Computed values

Calculations on the reaction Zr(dmae)* + 3 F* → ZrF3(dmae)(g) (dmae = 2-dimethylaminoethoxide) at the added Zr atom (originally bonded to 6 F) on β-ZrF<sub>4</sub>(100) decorated with a single ZrF<sub>4</sub> unit (1.54 nm² supercell) with ωB97M-V//r2SCAN+rVV10 (remark: not checked against measurements) yield a desorption energy (E<sub>des</sub>) of the etch product of 2.90 eV.
With r2SCAN+rVV10, we obtain for the reaction Al(TMEDA)* + 3 F* → Al vacancy + AlF3(TMEDA)(g) (TMEDA = tetramethylethylenediamine) at a top Al atom (originally bonded to 5 F) on (11-20) facet of α-AlF<sub>3</sub> (1.39 nm² supercell) (remark: not checked against measurements) a desorption energy (E<sub>des</sub>) of the etch product of 5.13 eV.
With HSE06-D3(BJ)//r2SCAN+rVV10, we obtain for the reaction Cu(CNCH3)2* + Cl* → Cu vacancy + CuCl(CNCH3)2(g) at a top Cu atom (originally bonded to 3 Cl) on (110) surface of CuCl (1.60 nm² supercell) (remark: not checked against measurements; the whole slab distorted, so it may not be the real surface) a desorption energy (E<sub>des</sub>) of the etch product of 2.33 eV.
With r2SCAN+rVV10, we obtain for the reaction Hf(acnac)2* + 2 F* → Hf vacancy + HfF2(acnac)2(g) (acnac = 4-iminopent-2-en-2-olate) at a top Hf atom (originally bonded to 6 F; already out on the surface, 6.3 Å from its lattice site) on fluorinated (-111)-oriented slab of monoclinic HfO<sub>2</sub> with 18.3 × 10¹⁴ fluorine atoms per cm² (after surface restructuring, in a cell of 1.31 nm²) (remark: not checked against measurements; the surface has many rebuilt forms, and lower ones may exist; the surface is metastable, as it has a lower form) a desorption energy (E<sub>des</sub>) of the etch product of 4.00 eV.